DFT results

a-HfO₂ (6.7 OH/nm²), tris(acetylacetonato)ruthenium adsorbed, surface cell area 2.39 nm², p = 10 Pa by transition-state theory on r²SCAN+rVV10 (remark: not checked against measurements; one patch of a glass that a learned potential made) → log10(equilibrium coverage) of the molecularly adsorbed species at 250 °C, as a fraction of sites and with reactions neglected -2.8